DFT results

O vacancy with added F near the interface of Al2O3 on As-terminated In0.5Ga0.5As(001), 1.0 Å into the amorphous Al2O3 from interface 1, the upper As-terminated (001) face of In0.5Ga0.5As against Al2O3 by HISS (remark: one site in one model; shallow levels aren't counted) => q (E_VBM ≤ EF ≤ E_CBM, In₀.₅Ga₀.₅As) 1 e
bond scission of adsorbed CH₃CH(CH₃)CHC(CH₃)CH₃ that gives CH₃C(CH₃)CHC(CH₃)CH₃* and H* on ruthenium (10-11) by harmonic transition-state theory on RPBE//rev-vdW-DF2 => log10 of the reverse rate coefficient in s⁻¹ per surface site at 300 °C, for unit coverages of the reacting species 8.9, log10 of the reactive sticking probability at 300 °C -11.9
bare W(110) surface, reaction Hf(NMe2)4 → C8H23HfN4* + H* (by C-H scission; Hf(NMe2)4 = tetrakis(dimethylamido)hafnium) at a full inhibitor layer of butanoic acid (bound by nPrCOOH → C4H7O* + O* + ½ H2; 4.0 per nm²), 1.48 nm² cell, gas at 10 Pa by transition-state theory on optB88-vdW//r2SCAN+rVV10 (remark: not checked against measurements; an unconfirmed saddle; with estimated vibrations) => Arrhenius activation energy of the surface reaction starting from the adsorbed state at 250 °C 0.67 eV, base-10 logarithm of the unimolecular rate constant from the adsorbed state in s⁻¹ at 250 °C 2.0, log10 of the probability of reaction per gas-surface collision at 250 °C -6.6
amorphous phase of InGaZnO₄ (270 K/ps quench), O atom (bonded to 1 In and 2 Zn at 1.91 to 2.03 Å), defect-free, quenched sample 3 by r2SCAN (remark: such values missed their lab check; a learned potential made the glass) => C_Q(¹⁷O) 4.64 MHz, EFG asymmetry parameter η 0.66
elementary step SiCl₂N(CH₃)₂* → SiClN(CH₃)₂* + Cl* at the Co/Si-terminated (100) surface of CoSi by r2SCAN+rVV10//rev-vdW-DF2 (remark: not checked against measurements; the slab's lower magnetic state isn't used) => ΔE of reaction with adsorbates at infinite separation 0.12 eV
Mo(110), with half a layer of O in threefold hollows (2×1), W atom (bonded to 6 F, and to O of the surface) of intact adsorbed WF6, coverage 0.89 per nm² by RPBE ΔSCF on r2SCAN+rVV10 geometries (remark: its lab check passed, but had no case like this; its calibration, in a metal, may not carry over; less sure for a transition metal in a compound) => W 4f7/2 core-level binding energy relative to EF (calibrated against one experimental peak) 34.84 eV
gas-phase protolysis Mo(N(CH3)2)4 + HCl → Mo(N(CH3)2)3Cl + HN(CH3)2 by transition-state theory with Eckart tunneling on r2SCAN-D4//ωB97X-D3(BJ) (remark: the same calculation in ωB97M-V missed its lab check on rates; overstated, as the saddle lies below the reactants) => base-10 logarithm of the limiting high-pressure rate constant k∞ in cm³ molecule⁻¹ s⁻¹ at 100 °C -11.2, base-10 logarithm of the limiting high-pressure rate constant k∞ in cm³ molecule⁻¹ s⁻¹ at 200 °C -11.3, base-10 logarithm of the limiting high-pressure rate constant k∞ in cm³ molecule⁻¹ s⁻¹ at 300 °C -11.3, base-10 logarithm of the limiting high-pressure rate constant k∞ in cm³ molecule⁻¹ s⁻¹ at 400 °C -11.4
two-atom system of uncharged Zr and Te in free space, lowest electronic state found, head-on collision, by centre-of-mass energy by scalar-relativistic PBE0 (remark: not checked against measurements) => minimum interatomic separation R_min in a collision at 1 eV 1.985 Å, minimum interatomic separation R_min in a collision at 3 eV 1.920 Å, minimum interatomic separation R_min in a collision at 10 eV 1.769 Å, minimum interatomic separation R_min in a collision at 30 eV 1.543 Å, minimum interatomic separation R_min in a collision at 100 eV 1.238 Å, minimum interatomic separation R_min in a collision at 300 eV 0.957 Å